Computed values

According to transition-state theory on r²SCAN+rVV10, Mo(CO)6 adsorbed on a full inhibitor layer of trimethylamine (bound by NMe3 → C3H8N* + ½ H2; 3.4 per nm²), less one molecule per cell, on bare W(110) (1.48 nm² cell) (remark: not checked against measurements; with estimated vibrations) has a log10 of the molecular desorption rate constant in s⁻¹ at 150 °C of 11.5.